optB88-vdW on rev-vdW-DF2 geometries gives an ordered monolayer of the phosphonic acid C2H7O3P (R-PO(OH)2 → RPO3H* + H*, R = ethyl, H* on a surface anion) on unmodified AlN (10-10) surface (remark: this kind of calculation missed its lab check; at one density or more, protons moved, so the layer isn't quite the equation's product; at one density or more, the molecules pull a cation off the surface, and may etch it) a packing density with the lowest energy per molecule (out of 2.59, 3.24 and 4.32) of 3.24 molecules/nm².